Within DFT (r2SCAN), L21 SnHfRu₂ is found to have an atomic volume of 16.4 Å3/atom.
La₃CaNaO₆ (R3̄c, No. 167) was studied in DFT (r2SCAN), where its formation energy per atom equals -3.25 eV/atom.
Mn₂SrBaO₅ (Pbam, No. 55) was studied in r2SCAN+U, where its atomic volume equals 13.4 Å3/atom.
Pd₃MgTe₄ (P3̄m1, No. 164) was studied in DFT (r2SCAN), where its magnetic moment per atom equals 0.00 Bohr magnetons per atom.
Within hybrid DFT (HSE06), Ca2SiS4 (Pnma) is found to have a theoretical bandgap energy of 4.26 eV.
CuK₂Cl₃ (Pnma, No. 62) was studied in r2SCAN+rVV10, where its EST(h⁺) equals 0.42 eV and its ε_STH − ε_VBM equals 1.00 eV.
Zr₂HfC₃ (Immm, No. 71) was studied in DFT (r2SCAN), where its D_calc equals 8.53 g/cc, its energy above the convex hull of competing phases equals 4 meV per atom, its cohesive energy Ec equals 7.80 eV/atom and its density of states at the Fermi level equals 0.13 per eV per atom.
Within DFT (r2SCAN), a (100) slab of Ti₆ZrHfN₈ (Fm3̄m, No. 225) is found to have a surface energy per unit area of 1.48 J/m^2.
Pt4AlTe4Br3 (P-3m1) was studied in r2SCAN+rVV10, where its magnetic moment per atom equals 0.00 Bohr magnetons per atom.
Within DFT (r2SCAN), Ta₃Zr₆Na₂C₆O₆ (C2/m, No. 12) is found to have a D_calc of 7.39 g/cc, a cohesive energy Ec of 7.27 eV/atom and a density of states at the Fermi level of 0.152 per eV per atom.
Within DFT (r2SCAN), LuSiO (R3̄m, No. 166) is found to have an atomic volume of 16.2 Å3/atom.
Within DFT (r2SCAN), RhBO3 (Pnma) is found to have a formation energy per atom of -1.68 eV/atom.
Al2BiAs (I-42d) was studied in r2SCAN+rVV10 (remark: with spin-orbit coupling), where its energy above the convex hull of competing phases equals 64 meV per atom.
VMnCuO₄ (Cmcm, No. 63) was studied in DFT (r2SCAN), where its formation energy per atom equals -1.99 eV/atom.
Within r2SCAN+rVV10, a (001) slab of Bi₃Sb₂Te₂ (C2/m, No. 12) is found to have a surface energy per unit area of 0.35 J/m^2.
AuCu₃₁O₄₈ (R3, No. 146) was studied in r2SCAN+U, where its atomic volume equals 9.5 Å3/atom.